intermetallic Sc4PtCu2Ga (space group R-3m), Zr_Sc defect (14-fold site), 1 in 16; PBEsol; substitution energy 0.47 eV
eulytite (bismuth orthosilicate), Cd_Bi defect, 1 in 8; optPBE-vdW (remark: doubtful: it includes the strain energy of another functional's geometry); substitution energy 2.41 eV
C1 Hf1 N2 Nb3 (space group C2), Si_C defect, 1 in 5; r2SCAN; substitution energy 4.13 eV
MgLa4Zn (space group P4/mmm), Al substituting for Mg, 1 in 4; rev-vdW-DF2; substitution energy -0.46 eV
face-centered cubic cobalt metal, W_Co defect, 1 in 27; MS0 (remark: doubtful: it includes the strain energy of another functional's geometry); substitution energy 0.44 eV
intermetallic CaPtPdIn (space group F-43m), Hf_Ca defect, 1 in 8; r2SCAN (remark: doubtful); substitution energy -0.95 eV
Mg3 S5 Se3 Zn5 (space group Pm), In_Zn defect (site 4 of 5), 1 in 10; BLYP (remark: doubtful: it includes the strain energy of another functional's geometry); substitution energy 1.63 eV
intermetallic Sc4Co3Zn (space group P4/mmm), In_Zn defect, 1 in 4; SOGGA (remark: doubtful: it includes the strain energy of another functional's geometry); substitution energy -0.29 eV